According to DFT (r2SCAN), Au8In3Ge2 (space group C2/m) has a Ge 4s PDOS per atom integrated over occupied states of 1.6, a barycentre of the filled part of the Ge 4s band referenced to the Fermi energy of -8.57 eV, a Ge 4p PDOS per atom integrated over occupied states of 2.8 and a barycentre of the filled part of the Ge 4p band referenced to the Fermi energy of -3.89 eV. At the DFT (r2SCAN) level, Ba2Mg (space group P4/mmm) shows a spontaneous magnetization of 0.003 T and a degree of spin polarisation at the Fermi energy of 15 %.